BeZn3S2Se2 in Cmm2, under biaxial strain of +0.5% in the (001) plane by PBEsol → static εr 9.3
intermetallic Fe2CoPtNi2 in P4mm by PET-OMat-S (machine-learned potential) → elastic modulus C44 91.60 GPa, νH 0.325, speed of sound (longitudinal, polycrystalline) 4.909 km/s, vt (polycrystal) 2.498 km/s, θD from the mean sound velocity 363.4 K
Heusler FeCo2Ge in Fm-3m, uniaxial strain ε = +2.4% along [110] by HSE06 → lowest ω_opt(Γ) (< 0 if imaginary) 184.9 cm⁻¹
ordered YTe1.25Se0.75 in Fmm2 by PBEsol → near-Fermi-level density of states (DOS, window half-width ≈ 0.4 eV) 0.185 states/eV per atom, G_VRH 34.13 GPa, Young's modulus (Voigt–Reuss–Hill average) 88.28 GPa, maximum zone-centre vibrational frequency of the computational cell 186.0 cm⁻¹, νH 0.293, speed of sound (longitudinal, polycrystalline) 4.197 km/s